{"compound": "RbNbW2O9", "space_group": "Cmm2, No. 35", "method": "HSE06", "calculated energy band gap [eV]": 3.5}
{"compound": "double perovskite Cs2NaBiBr6", "method": "HSE06", "calculated energy band gap [eV]": 3.9}
{"compound": "Nd2PdO4", "space_group": "Cmce, No. 64", "method": "r²SCAN", "remark": "4f levels left out", "calculated energy band gap [eV]": 0.4}
{"compound": "Mg4ZnO5", "space_group": "C2/c", "method": "HSE06", "calculated energy band gap [eV]": 5.1}
{"compound": "Na2NiIrO6", "space_group": "R3", "method": "r2SCAN+U", "calculated energy band gap [eV]": 0.6}
{"compound": "Cs5RbPtTe2", "space_group": "Pnma, No. 62", "method": "DD-r2SCANH with spin-orbit coupling", "calculated energy band gap [eV]": 3.2}
{"compound": "Sr5O4Te", "space_group": "Cmcm, No. 63", "method": "r²SCAN", "calculated energy band gap [eV]": 2.3}
{"compound": "Bi3B4Br5", "space_group": "P1, No. 1", "method": "HSE06", "calculated energy band gap [eV]": 1.6}
{"compound": "In3GaGeTe4", "space_group": "Pa-3, No. 205", "method": "HSE06", "calculated energy band gap [eV]": 1.2}
{"compound": "ordered Ba0.5Sr4Ca0.5Be2TiN6", "space_group": "P4/nmm, No. 129", "method": "r²SCAN", "calculated energy band gap [eV]": 0.8}
{"compound": "Bi2Se3", "space_group": "P-31c, No. 163", "expt.": "Bi2Se3 (tetradymite, R-3m): band gap 0.27 eV (298 K)", "method": "HSE06", "calculated energy band gap [eV]": 0.9}
{"compound": "Sc6WN8", "space_group": "Fm-3m, No. 225", "method": "HSE06", "calculated energy band gap [eV]": 1.4}
{"compound": "Si17O6N14", "space_group": "P21, No. 4", "method": "HSE06", "calculated energy band gap [eV]": 2.2}
{"compound": "Hf2InN", "space_group": "P63/mmc, No. 194", "method": "HSE06", "calculated energy band gap [eV]": 0.0}
{"compound": "In3VO7", "space_group": "R3m, No. 160", "method": "HSE06", "calculated energy band gap [eV]": 4.3}
{"compound": "GeSi4H2Br", "space_group": "C2/m", "method": "HSE06", "calculated energy band gap [eV]": 2.0}